Simulation summary

crystal, symmetry, case, functional, shortest distance between the two Tl atoms [Å]
Pd18Tl2In25, No. 8, middle pair, r²SCAN, 4.371